Calculated properties

solution-phase reaction H2O + SiF2(OH)(SiH3) → SiF2(OH)2 + SiH4 (solvent: water), 1 M undissociated species in pure water, implicit solvent only by ωB97M-V/SMD//B3LYP-D4 (remark: checked against only a few measurements) -> Gibbs energy of reaction at 25 °C -124.3 kJ/mol, electronic energy of reaction -110.1 kJ/mol
amorphous Ga-Zn oxide (Ga:Zn = 5:1), O atom (neighbours Ga at 1.83 Å (which has 3 O), Zn at 1.91 Å (5 O), Zn at 1.97 Å (4 O); 3.34 Å from the defect) at an O vacancy (charge +1; the missing O was bonded to 3 Ga; nearest metals Ga at 1.8 Å, Ga at 1.9 Å, Ga at 2.5 Å, Zn at 3.1 Å and Ga at 3.4 Å) by r2SCAN (remark: not checked against measurements; a learned potential made the glass; this form is never the stable one in HSE06) -> isotropic ¹⁷O hyperfine coupling -45.4 MHz, principal ¹⁷O hyperfine value (smallest in size) -33.6 MHz, principal ¹⁷O hyperfine value (middle in size) -33.8 MHz, principal ¹⁷O hyperfine value (largest in size) -68.8 MHz
single gas-phase pair of neutral Br and La atoms, screened-to-unscreened ratio of the internuclear potential, for the lowest state found by scalar-relativistic r2SCAN (remark: not checked against measurements) -> screening function (0.7 Å apart) 0.0230, screening function (0.8 Å apart) 0.0158, screening function (0.9 Å apart) 0.0113, screening function (1 Å apart) 0.00831
aqueous conversion of [Cu(C5H7NO4)(H2O)]⁻ (distorted T-shaped, singlet, ligand bound by 1 amine N and 1 carboxyl O) to [Cu(C5H7NO4)(H2O)3]⁻ (tetrahedral, singlet, ligand bound by 1 amine N), balanced by liquid water; ligand, in any protonation state: L-glutamate by PBE0-D3(BJ)/SMD//B3LYP-D4 with no outer waters (remark: not checked against measurements) -> standard Gibbs energy change at 25 °C 22.8 kJ/mol
bilayer WSe2 (0° twist, sliding from AbA BcB to AbA CaC), biaxial strain of -2%, stacking sequence read from the bottom up, capital letters denote anions by r2SCAN+rVV10 (remark: this method missed its lab check) -> width of a shear domain wall (Frenkel-Kontorova model) 4.83 nm
amorphous Ga2O3, Ga atom (neighbours O at 1.82, 1.90, 1.99, 2.00 and 2.01 Å; nearest metal Ga at 2.89 Å; 2.43 Å from the defect) at interstitial H (charge +1; as a hydroxyl; nearest metals Ga at 2.4 Å, Ga at 2.5 Å, Ga at 2.6 Å, Ga at 2.6 Å and Ga at 2.7 Å) by HSE06 on r2SCAN geometries (remark: such values missed their lab check; a learned potential made the glass) -> quadrupole coupling C_Q of ⁷¹Ga -13.9 MHz, field-gradient asymmetry η 0.42
AlH3(N(CH3)3) adsorbed on the Co(0001) surface by detailed balance with unit sticking on optB88-vdW//rev-vdW-DF2 (remark: the same calculation in rev-vdW-DF2 missed its lab check on binding energies) -> log10 of the desorption rate constant in s⁻¹ (200 °C) -11.5, log10 of the desorption rate constant in s⁻¹ (300 °C) -6.5, log10 of the desorption rate constant in s⁻¹ (400 °C) -3.0
amorphous SiO2 surface with an OH density of 4.1 nm⁻², reaction O-H* + (O)2Hf(C5H5)(NMe2)* → (O)3Hf(C5H5)* + HNMe2 (later ligand exchange; following O-H* + HfCp(NMe2)3 → O-Hf(C5H5)(NMe2)2* + HNMe2 and then O-H* + O-Hf(C5H5)(NMe2)2* → (O)2Hf(C5H5)(NMe2)* + HNMe2; the grafted Hf is bonded to two O of the surface), 1.45 nm² surface cell by RPBE//r2SCAN+rVV10 (remark: r2SCAN+rVV10 missed its lab check on barriers; a lower path may exist; may be largely strain; one patch of a glass that a learned potential made) -> activation barrier 3.57 eV, reverse barrier (from the adsorbed products) 3.95 eV